{"formula": "amorphous InGaZnO4 of low density (5.24 g/cm³)", "case": "In atom (bonded to 4 O; to 5 O without the defect; 3.76 Å from the defect) at an O vacancy (charge +2; the missing O was bonded to 1 In, 1 Ga and 1 Zn; nearest metals In at 2.2 Å, Zn at 2.2 Å, Ga at 2.8 Å, Zn at 3.1 Å and In at 3.5 Å)", "xc": "HSE06 on r2SCAN geometries", "remark": "such values missed their lab check, which had only other elements; a learned potential made the glass; includes a lasting rearrangement of the glass; the sign means little, as η is near 1", "quadrupole coupling constant C_Q of ¹¹⁵In [MHz]": 166}